Relaxed structures from a DFT study of interstitial H near the interface of Al2O3 on Ge(001)

They can include metastable forms and reference structures, such as a clean host or a free molecule. Learned potentials proposed many of the starting structures, and made any amorphous part.

A periodic cell (Al52Ge96H5O90, net moment 1 μB), relaxed in r2SCAN:
243
Lattice="11.3521 0 0 0 11.3521 0 0.9681 0.4424 29.8057" pbc="T T T"
O 8.522 8.746 0.077
Ge 5.021 10.567 0.434
Ge 2.076 1.958 0.523
Ge 4.417 4.218 0.474
H 7.777 4.635 0.456
Ge 7.477 1.425 0.697
Ge 10.69 4.871 0.738
Ge 1.106 6.567 0.825
Ge 7.415 7.474 0.797
Ge 9.878 9.698 0.872
Ge 8.492 5.445 1.584
Ge 3.339 0.295 1.887
Ge 3.11 5.741 1.946
Ge 5.953 2.905 1.96
Ge 0.336 3.027 1.953
Ge 5.844 8.825 2.011
Ge 0.221 8.454 2.091
Ge 8.786 0.064 2.188
Ge 1.746 10.111 3.219
Ge 4.483 7.255 3.339
Ge 10.293 1.551 3.396
Ge 7.313 4.377 3.417
Ge 4.616 1.55 3.506
Ge 1.804 4.302 3.474
Ge 10.189 7.169 3.603
Ge 7.357 10.009 3.557
Ge 0.368 0.127 4.783
Ge 8.81 2.967 4.798
Ge 5.941 5.859 4.8
Ge 3.082 8.675 4.76
Ge 5.985 0.119 4.922
Ge 3.18 2.929 4.917
Ge 0.326 5.714 4.863
Ge 8.782 8.609 4.956
Ge 1.696 7.237 6.232
Ge 4.52 10.04 6.249
Ge 10.26 10.087 6.244
Ge 1.737 1.515 6.296
Ge 7.419 1.558 6.282
Ge 10.227 4.348 6.266
Ge 4.572 4.417 6.264
Ge 7.351 7.198 6.318
Ge 8.842 0.141 7.688
Ge 0.286 2.942 7.684
Ge 5.985 2.986 7.68
Ge 3.132 5.822 7.663
Ge 8.814 5.775 7.681
Ge 0.279 8.636 7.669
Ge 5.938 8.648 7.69
Ge 3.146 11.447 7.698
Ge 4.566 1.541 9.101
Ge 10.241 1.549 9.126
Ge 1.709 4.389 9.089
Ge 7.416 4.369 9.105
Ge 4.534 7.23 9.097
Ge 10.212 7.213 9.111
Ge 1.705 10.044 9.083
Ge 7.387 10.068 9.093
Ge 6.012 0.158 10.54
Ge 3.097 2.929 10.508
Ge 8.81 2.953 10.537
Ge 5.991 5.817 10.462
Ge 11.653 5.805 10.537
Ge 3.101 8.633 10.496
Ge 8.785 8.639 10.527
Ge 11.676 11.479 10.498
Ge 4.564 4.386 11.815
Ge 10.255 4.34 11.947
Ge 4.512 10.073 11.866
Ge 10.229 10.105 11.881
Ge 1.688 1.514 11.999
Ge 7.438 1.556 12.015
Ge 7.349 7.208 11.951
Ge 1.7 7.264 11.968
Ge 3.178 5.772 13.247
Ge 5.935 3.038 13.304
Ge 8.828 5.775 13.318
Ge 5.87 8.666 13.297
Ge 11.624 8.76 13.347
Ge 3.143 11.427 13.386
Ge 8.953 11.507 13.412
Ge 11.556 2.858 13.452
Ge 1.805 4.309 14.63
Ge 7.355 10.087 14.599
Ge 4.652 1.488 14.721
Ge 4.471 7.206 14.746
Ge 10.193 7.301 14.68
Ge 7.449 4.324 14.769
Ge 1.639 10.153 14.91
Ge 10.124 1.625 15.144
Ge 11.765 5.875 15.823
Ge 6.452 0.492 15.976
Ge 6.259 6.06 15.98
Ge 8.559 8.575 16.023
Ge 3.11 2.79 16.094
Ge 2.773 8.359 16.145
Ge 7.929 2.478 16.365
Ge 0.566 0.44 16.558
O 7.466 7.238 16.667
O 1.491 7.058 16.818
H 11.042 5.182 16.991
O 1.768 1.909 17.079
O 6.372 3.141 17.366
O 9.101 9.501 17.373
H 5.948 11.525 17.372
O 3.58 9.129 17.455
O 3.58 3.551 17.635
O 5.77 5.852 17.709
O 8.701 2.327 18.047
O 11.707 11 18.076
O 6.473 9.155 18.184
Al 5.243 4.227 18.385
Al 6.595 7.349 18.536
Al 1.838 3.147 18.56
Al 0.989 6.76 18.581
Al 4.779 9.179 18.677
O 1.683 5.089 18.801
Al 7.044 2.414 18.969
O 11.407 3.059 18.969
Al 8.344 9.371 18.98
O 5.769 1.281 19.211
O 1.27 8.328 19.184
O 10.747 6.209 19.321
O 8.134 7.576 19.382
Al 11.693 9.78 19.375
Al 9.863 2.22 19.524
O 5.053 7.68 19.566
O 6.605 3.957 19.721
O 4.361 4.776 19.817
O 10.058 9.164 19.827
O 4.449 10.398 19.914
Al 11.195 4.579 20.022
O 7.699 10.656 20.037
O 2.488 3.008 20.213
Al 6.015 11.296 20.21
O 8.101 1.888 20.336
Al 2.704 4.924 20.326
Al 9.781 7.435 20.319
O 10.255 0.696 20.542
O 9.761 3.74 20.668
O 1.351 10.7 20.686
Al 5.618 4.427 21.126
O 2.952 6.573 21.078
Al 3.089 10.479 21.076
O 1.055 4.964 21.275
Al 4.521 7.499 21.257
Al 8.538 11.666 21.34
Al 11.61 0.442 21.643
Al 8.399 3.123 21.594
O 5.649 6.126 21.688
O 11.164 7.379 21.712
O 8.771 6.973 21.808
Al 2.714 2.39 21.861
Al 1.392 6.612 21.921
O 3.44 0.655 22.008
O 3.505 8.993 21.992
O 6.257 11.527 21.985
O 4.562 3.298 22.051
O 6.239 8.516 22.1
O 0.955 1.898 22.312
O 7.256 4.212 22.334
Al 7.068 6.981 22.272
O 8.807 1.675 22.564
O 8.493 10.341 22.669
Al 10.033 7.103 23.048
Al 4.899 0.606 23.055
Al 6.753 9.872 23.102
O 11.26 10.89 23.145
O 2.566 3.255 23.483
O 1.713 6.705 23.584
Al 3.843 9.07 23.747
Al 4.288 3.465 23.799
O 7.388 6.442 23.944
O 5.101 10.381 23.86
Al 0.888 2.695 24.04
Al 9.749 10.253 23.968
Al 7.107 4.586 24.094
O 10.377 5.786 24.226
O 9.997 8.458 24.168
O 4.818 1.835 24.306
Al 8.856 1.84 24.275
O 10.284 2.898 24.426
O 4.432 7.6 24.365
O 5.299 4.775 24.51
Al 1.037 10.911 24.547
O 7.364 2.763 24.578
O 2.577 10.015 24.631
Al 12.125 5.923 24.72
O 7.13 9.126 24.828
O 1.309 1.232 25.041
O 9.016 11.576 24.991
O 0.871 4.237 25.176
Al 9.928 4.404 25.393
Al 4.898 6.345 25.418
Al 7.635 7.472 25.363
O 11.209 10.068 25.577
O 8.149 4.718 25.673
Al 10.716 8.255 25.933
Al 5.157 1.482 26.05
O 12.014 6.976 26.14
O 6.565 0.396 26.175
Al 7.291 3.25 26.335
Al 6.412 9.989 26.261
O 3.714 0.573 26.449
O 9.04 7.641 26.398
Al 3.239 10.141 26.357
O 6.33 6.887 26.454
O 2.769 3.082 26.638
Al 2.114 1.434 26.743
O 3.781 5.875 26.705
Al 8.386 11.692 26.73
O 5.631 3.001 26.816
O 8.493 2.158 26.94
Al 0.919 3.835 26.951
O 10.453 4.055 27.049
O 2.756 8.5 26.953
O 4.876 9.601 26.957
O 1.687 10.968 27.224
Al 2.147 6.823 27.264
O 7.91 9.982 27.308
Al 11.257 10.573 27.431
O 11.937 2.165 27.484
Al 3.498 4.327 27.586
O 10.7 8.91 27.649
O 9.981 11.75 27.569
Al 10.138 2.278 27.771
O 1.804 5.076 27.847
Al 8.965 8.679 27.922
Al 6.364 6.826 28.26
Al 3.864 8.616 28.43
O 6.241 5.183 28.859
O 7.937 7.526 28.864
H 5.574 10.488 28.89
O 2.599 1.364 28.996
O 2.515 7.342 28.97
Al 2.126 11.043 28.993
H 11.195 4.975 29.142
O 5.205 7.76 29.073
O 11.763 10.786 29.305
O 9.621 2.58 29.447
O 3.969 3.761 29.36
O 3.293 9.926 29.452
O 7.313 0.75 29.678

A periodic cell (Al52Ge96H5O90, charge -1), relaxed in r2SCAN:
243
Lattice="11.3521 0 0 0 11.3521 0 0.9681 0.4424 29.8057" pbc="T T T"
O 8.518 8.723 0.074
H 7.649 4.546 0.367
Ge 2.076 1.953 0.544
Ge 4.397 4.22 0.481
Ge 5.047 10.547 0.467
Ge 7.463 1.419 0.707
Ge 10.663 4.822 0.737
Ge 1.048 6.571 0.842
Ge 7.416 7.44 0.8
Ge 9.874 9.673 0.894
Ge 8.431 5.344 1.461
Ge 3.341 0.277 1.898
Ge 3.084 5.755 1.944
Ge 5.929 2.893 1.964
Ge 0.352 3.034 1.994
Ge 5.89 8.824 2.052
Ge 8.788 0.066 2.191
Ge 0.13 8.395 2.185
Ge 1.712 10.077 3.204
Ge 4.483 7.26 3.342
Ge 10.301 1.546 3.411
Ge 7.328 4.379 3.393
Ge 4.606 1.548 3.518
Ge 1.798 4.339 3.509
Ge 9.974 6.992 3.501
Ge 7.396 10.013 3.603
Ge 0.377 0.12 4.793
Ge 8.83 2.99 4.801
Ge 0.301 5.798 4.84
Ge 5.969 5.874 4.791
Ge 3.078 8.683 4.764
Ge 5.999 0.132 4.934
Ge 3.184 2.948 4.928
Ge 8.858 8.604 4.951
Ge 1.704 7.236 6.242
Ge 4.526 10.048 6.25
Ge 1.741 1.526 6.298
Ge 7.437 1.578 6.287
Ge 4.596 4.433 6.264
Ge 10.263 4.378 6.258
Ge 7.374 7.237 6.309
Ge 10.262 10.097 6.265
Ge 8.859 0.163 7.699
Ge 0.295 2.958 7.687
Ge 6.002 3.002 7.686
Ge 3.153 5.839 7.666
Ge 8.824 5.79 7.669
Ge 0.298 8.65 7.676
Ge 5.947 8.659 7.692
Ge 3.155 11.46 7.699
Ge 4.578 1.554 9.103
Ge 10.252 1.569 9.137
Ge 1.728 4.401 9.089
Ge 7.435 4.389 9.107
Ge 4.55 7.242 9.106
Ge 10.223 7.225 9.109
Ge 1.718 10.057 9.091
Ge 7.397 10.084 9.094
Ge 6.023 0.171 10.544
Ge 3.11 2.942 10.512
Ge 8.823 2.974 10.545
Ge 6.01 5.832 10.468
Ge 11.666 5.818 10.536
Ge 3.114 8.646 10.503
Ge 8.797 8.652 10.527
Ge 11.69 11.495 10.503
Ge 4.58 4.401 11.819
Ge 4.524 10.086 11.873
Ge 10.241 10.118 11.884
Ge 1.701 1.527 12.005
Ge 7.45 1.572 12.018
Ge 10.269 4.356 11.955
Ge 7.365 7.221 11.957
Ge 1.71 7.278 11.973
Ge 5.948 3.052 13.312
Ge 3.189 5.785 13.25
Ge 8.843 5.79 13.328
Ge 5.883 8.677 13.302
Ge 11.634 8.772 13.354
Ge 3.155 11.44 13.393
Ge 8.963 11.519 13.415
Ge 11.568 2.871 13.459
Ge 1.817 4.321 14.637
Ge 7.366 10.099 14.604
Ge 4.664 1.501 14.728
Ge 10.205 7.314 14.691
Ge 7.465 4.335 14.779
Ge 4.484 7.217 14.752
Ge 1.653 10.165 14.916
Ge 10.137 1.632 15.149
Ge 11.778 5.887 15.829
Ge 6.465 0.505 15.981
Ge 6.269 6.069 15.987
Ge 8.568 8.586 16.03
Ge 3.119 2.801 16.101
Ge 2.786 8.37 16.151
Ge 7.95 2.483 16.367
Ge 0.577 0.446 16.565
O 7.471 7.251 16.68
O 1.504 7.069 16.83
H 11.057 5.194 16.999
O 1.779 1.918 17.09
O 6.382 3.15 17.377
O 9.106 9.512 17.385
H 5.961 11.524 17.373
O 3.585 9.136 17.471
O 3.588 3.56 17.646
O 5.778 5.861 17.718
O 8.711 2.335 18.059
O 11.716 11.007 18.086
O 6.479 9.165 18.199
Al 5.253 4.234 18.393
Al 6.602 7.358 18.541
Al 1.848 3.153 18.567
Al 0.997 6.767 18.587
Al 4.786 9.187 18.69
O 1.69 5.096 18.811
Al 7.053 2.424 18.975
O 11.416 3.065 18.979
Al 8.349 9.38 18.988
O 5.776 1.295 19.226
O 1.273 8.333 19.198
O 10.754 6.215 19.328
O 8.141 7.584 19.39
Al 11.7 9.788 19.384
Al 9.87 2.226 19.534
O 5.06 7.687 19.577
O 6.615 3.967 19.73
O 4.369 4.782 19.826
O 10.064 9.172 19.837
O 4.457 10.406 19.926
Al 11.204 4.586 20.03
O 7.706 10.666 20.046
O 2.495 3.015 20.222
Al 6.022 11.306 20.22
O 8.109 1.896 20.345
Al 2.713 4.931 20.334
Al 9.788 7.442 20.326
O 10.263 0.702 20.553
O 9.77 3.747 20.679
O 1.358 10.707 20.695
Al 5.627 4.433 21.135
O 2.96 6.579 21.088
Al 3.096 10.486 21.087
O 1.062 4.971 21.283
Al 4.529 7.507 21.27
Al 8.544 0.321 21.352
Al 8.407 3.129 21.604
Al 11.617 0.448 21.655
O 5.656 6.133 21.696
O 11.169 7.384 21.719
O 8.777 6.978 21.812
Al 2.722 2.397 21.87
Al 1.398 6.619 21.928
O 3.448 0.662 22.015
O 3.508 9.001 22.002
O 6.267 11.537 21.993
O 4.571 3.303 22.061
O 6.247 8.522 22.103
O 0.963 1.905 22.32
O 7.263 4.22 22.339
Al 7.075 6.987 22.279
O 8.812 1.681 22.574
O 8.501 10.346 22.677
Al 4.907 0.612 23.063
Al 10.036 7.108 23.055
Al 6.76 9.875 23.113
O 11.269 10.897 23.157
O 2.574 3.261 23.491
O 1.716 6.709 23.591
Al 4.294 3.467 23.811
Al 3.844 9.078 23.761
O 7.396 6.448 23.948
O 5.105 10.385 23.859
Al 9.758 10.258 23.981
Al 0.895 2.7 24.052
Al 7.109 4.593 24.1
O 10.379 5.787 24.226
O 9.999 8.461 24.173
O 4.819 1.836 24.316
Al 8.857 1.845 24.287
O 10.287 2.903 24.427
O 4.433 7.598 24.356
O 5.302 4.782 24.514
O 7.365 2.771 24.577
O 2.581 10.023 24.645
Al 1.041 10.919 24.568
Al 12.126 5.928 24.727
O 7.132 9.128 24.832
O 9.017 11.58 24.995
O 1.315 1.24 25.054
O 0.874 4.241 25.177
Al 9.927 4.407 25.396
Al 4.891 6.351 25.425
Al 7.633 7.474 25.373
O 11.203 10.074 25.582
O 8.149 4.723 25.674
Al 10.708 8.261 25.942
Al 5.158 1.48 26.062
O 12.007 6.984 26.14
O 6.568 0.397 26.176
Al 7.293 3.253 26.338
Al 6.415 9.99 26.271
O 9.037 7.643 26.405
Al 3.24 10.147 26.378
O 3.714 0.579 26.466
O 6.323 6.888 26.453
O 2.769 3.09 26.652
O 3.775 5.883 26.709
Al 8.389 11.692 26.738
Al 2.116 1.44 26.775
O 5.638 2.998 26.816
O 8.5 2.16 26.926
O 4.876 9.597 26.945
Al 0.914 3.84 26.955
O 10.449 4.06 27.046
O 2.749 8.504 26.958
O 1.681 10.974 27.235
Al 2.131 6.833 27.275
O 7.916 9.983 27.307
O 11.931 2.173 27.488
Al 11.255 10.572 27.453
Al 3.485 4.342 27.603
O 9.983 11.753 27.573
O 10.696 8.909 27.651
Al 10.135 2.281 27.781
O 1.795 5.09 27.834
Al 8.961 8.681 27.943
Al 6.342 6.823 28.263
Al 3.834 8.607 28.452
O 6.202 5.178 28.846
O 7.904 7.537 28.857
H 5.598 10.432 28.939
O 2.576 1.371 29.006
O 2.47 7.356 28.982
Al 2.114 11.047 29.015
H 11.27 4.838 29.138
O 5.174 7.745 29.072
O 11.755 10.769 29.318
O 9.606 2.57 29.448
O 3.948 3.765 29.363
O 3.297 9.941 29.445
O 7.328 0.725 29.67

A periodic cell (Al52Ge96H5O90, charge -1), relaxed in r2SCAN:
243
Lattice="11.3521 0 0 0 11.3521 0 0.9681 0.4424 29.8057" pbc="T T T"
O 8.425 8.769 0.042
Ge 5.061 10.554 0.431
Ge 2.071 1.944 0.517
Ge 4.413 4.272 0.458
Ge 7.487 1.429 0.689
Ge 10.61 4.878 0.75
Ge 1.079 6.553 0.815
Ge 9.774 9.642 0.788
Ge 7.105 7.014 0.876
H 6.042 5.845 1.12
Ge 3.369 0.301 1.879
Ge 0.317 3.029 1.921
Ge 6.002 2.97 1.904
Ge 3.092 5.767 1.952
Ge 0.192 8.489 2.03
Ge 5.925 8.8 1.959
Ge 8.872 5.869 2.105
Ge 8.804 0.05 2.157
Ge 1.741 10.115 3.194
Ge 4.482 7.307 3.315
Ge 10.287 1.553 3.378
Ge 7.387 4.404 3.378
Ge 4.648 1.61 3.47
Ge 1.777 4.322 3.454
Ge 7.362 10.023 3.532
Ge 10.2 7.239 3.616
Ge 5.945 5.866 4.749
Ge 0.371 0.139 4.764
Ge 8.813 2.965 4.795
Ge 3.076 8.691 4.755
Ge 5.991 0.144 4.89
Ge 3.179 2.955 4.891
Ge 0.327 5.757 4.863
Ge 8.784 8.658 4.967
Ge 4.579 4.441 6.238
Ge 10.232 4.365 6.25
Ge 1.706 7.25 6.239
Ge 4.522 10.067 6.225
Ge 10.265 10.112 6.249
Ge 1.746 1.529 6.272
Ge 7.424 1.56 6.277
Ge 7.35 7.206 6.288
Ge 3.152 0.114 7.685
Ge 8.85 0.157 7.691
Ge 0.296 2.96 7.665
Ge 5.988 3.002 7.66
Ge 3.146 5.839 7.656
Ge 8.815 5.791 7.664
Ge 0.284 8.653 7.667
Ge 5.942 8.665 7.663
Ge 4.572 1.56 9.091
Ge 10.25 1.571 9.117
Ge 1.719 4.403 9.078
Ge 7.42 4.383 9.091
Ge 10.213 7.227 9.103
Ge 4.545 7.251 9.086
Ge 1.713 10.062 9.075
Ge 7.392 10.076 9.083
Ge 6.017 0.17 10.529
Ge 3.103 2.944 10.503
Ge 8.816 2.971 10.529
Ge 5.999 5.834 10.452
Ge 11.658 5.818 10.527
Ge 3.109 8.649 10.489
Ge 8.789 8.65 10.523
Ge 11.684 11.497 10.491
Ge 4.572 4.402 11.809
Ge 10.261 4.354 11.943
Ge 7.356 7.218 11.948
Ge 4.52 10.087 11.862
Ge 10.236 10.119 11.875
Ge 1.696 1.528 11.996
Ge 7.446 1.569 12.006
Ge 1.707 7.277 11.961
Ge 3.185 5.785 13.245
Ge 5.945 3.051 13.3
Ge 8.835 5.786 13.318
Ge 5.877 8.676 13.294
Ge 11.632 8.772 13.343
Ge 3.151 11.439 13.385
Ge 8.959 11.52 13.409
Ge 11.563 2.87 13.451
Ge 1.813 4.32 14.632
Ge 7.362 10.097 14.596
Ge 4.661 1.501 14.718
Ge 4.48 7.215 14.747
Ge 10.201 7.314 14.678
Ge 7.46 4.33 14.772
Ge 1.649 10.162 14.911
Ge 10.133 1.633 15.146
Ge 11.773 5.887 15.824
Ge 6.459 0.501 15.974
Ge 6.268 6.067 15.982
Ge 8.565 8.584 16.022
Ge 3.119 2.8 16.097
Ge 2.782 8.366 16.148
Ge 7.94 2.481 16.373
Ge 0.576 0.445 16.563
O 7.476 7.245 16.668
O 1.499 7.064 16.824
H 11.048 5.192 16.991
O 1.778 1.917 17.085
O 6.389 3.147 17.373
O 9.107 9.508 17.375
H 5.949 11.523 17.365
O 3.587 9.128 17.465
O 3.594 3.555 17.641
O 5.781 5.857 17.713
O 8.713 2.325 18.06
O 11.721 11 18.081
O 6.48 9.155 18.19
Al 5.257 4.231 18.393
Al 6.604 7.352 18.545
Al 1.848 3.151 18.569
Al 1.001 6.759 18.588
Al 4.787 9.178 18.687
O 1.698 5.09 18.806
Al 7.059 2.417 18.98
O 11.416 3.06 18.98
Al 8.359 9.372 18.985
O 5.788 1.279 19.208
O 1.279 8.328 19.191
O 10.759 6.206 19.328
O 8.148 7.577 19.382
Al 11.706 9.783 19.384
Al 9.873 2.215 19.542
O 5.063 7.681 19.578
O 6.614 3.96 19.724
O 4.373 4.778 19.825
O 10.071 9.162 19.829
O 4.461 10.402 19.919
Al 11.204 4.577 20.035
O 7.714 10.655 20.041
O 2.499 3.009 20.221
Al 6.031 11.296 20.211
Al 2.717 4.926 20.335
Al 9.794 7.434 20.328
O 8.111 1.891 20.353
O 10.264 0.692 20.556
O 9.775 3.736 20.686
O 1.36 10.702 20.693
Al 5.633 4.425 21.137
O 2.964 6.572 21.09
Al 3.1 10.482 21.082
O 1.067 4.965 21.28
Al 4.535 7.5 21.275
Al 8.536 11.661 21.364
Al 8.418 3.115 21.62
Al 11.617 0.438 21.662
O 5.664 6.125 21.695
O 11.172 7.376 21.722
O 8.783 6.966 21.806
Al 2.725 2.389 21.872
Al 1.402 6.611 21.933
O 3.458 0.657 22.004
O 3.511 8.995 21.991
O 6.284 11.54 21.98
O 4.574 3.297 22.057
O 6.256 8.512 22.103
O 0.968 1.895 22.323
O 7.268 4.212 22.337
Al 7.083 6.977 22.283
O 8.824 1.666 22.583
O 8.504 10.331 22.684
Al 4.92 0.605 23.049
Al 10.036 7.094 23.06
Al 6.768 9.856 23.127
O 11.271 10.884 23.161
O 2.582 3.248 23.494
O 1.72 6.697 23.594
Al 4.305 3.455 23.811
Al 3.846 9.075 23.751
O 5.11 10.377 23.84
O 7.42 6.441 23.948
Al 9.762 10.238 23.993
Al 0.903 2.691 24.061
Al 7.12 4.587 24.102
O 10.386 5.77 24.225
O 9.987 8.439 24.185
O 4.836 1.822 24.306
Al 8.868 1.829 24.3
O 4.433 7.589 24.33
O 10.297 2.891 24.435
O 5.31 4.774 24.506
O 7.377 2.763 24.57
O 2.583 10.015 24.635
Al 1.04 10.91 24.576
Al 12.131 5.919 24.733
O 7.137 9.118 24.841
O 9.022 11.561 25.002
O 1.32 1.232 25.06
O 0.886 4.233 25.187
Al 9.936 4.397 25.402
Al 4.886 6.345 25.406
Al 7.663 7.469 25.382
O 11.197 10.059 25.583
O 8.157 4.71 25.679
Al 10.694 8.244 25.975
Al 5.176 1.453 26.051
O 12.009 6.969 26.148
O 6.581 11.719 26.181
Al 7.3 3.236 26.333
Al 6.436 9.96 26.301
O 6.32 6.883 26.422
O 9.039 7.645 26.444
Al 3.24 10.14 26.366
O 3.721 0.571 26.451
O 2.776 3.094 26.672
O 3.749 5.874 26.677
Al 8.397 11.664 26.749
Al 2.132 1.438 26.782
O 5.651 2.966 26.803
O 8.513 2.143 26.911
O 4.875 9.592 26.942
Al 0.928 3.837 26.97
O 2.754 8.498 26.956
O 10.46 4.054 27.052
O 1.692 10.962 27.22
Al 2.142 6.824 27.27
O 7.923 9.953 27.345
O 11.942 2.166 27.495
Al 11.262 10.56 27.451
Al 3.498 4.348 27.622
O 9.991 11.745 27.575
O 10.728 8.894 27.672
Al 10.146 2.272 27.769
O 1.791 5.083 27.877
Al 8.993 8.673 28.076
Al 6.362 6.796 28.22
Al 3.877 8.607 28.429
O 6.059 5.141 28.711
O 7.97 7.372 28.849
H 5.559 10.517 28.89
O 2.607 1.346 28.98
O 2.554 7.32 28.972
O 5.254 7.789 29.04
Al 2.12 11.027 29.001
H 10.994 5.042 29.185
O 11.762 10.79 29.3
O 9.611 2.605 29.43
O 3.938 3.754 29.386
O 3.297 9.916 29.447
O 7.308 0.781 29.657
